First-principles data

RbPtGa6 [P4/mmm], (111) surface; r²SCAN; specific surface energy: 0.75 J/m2
(110) zinc-blende BeS surface [F-43m, No. 216]; r²SCAN; specific surface energy: 0.70 J/m2
(10-11) rhombohedral Co<sub>7</sub>AlO<sub>12</sub> surface [R-3, No. 148], spin polarization neglected; r²SCAN; specific surface energy: 1.81 J/m2
(111) tetragonal NiCu<sub>2</sub>Zn surface [P4/mmm, No. 123], spin polarization neglected; r²SCAN; specific surface energy: 1.65 J/m2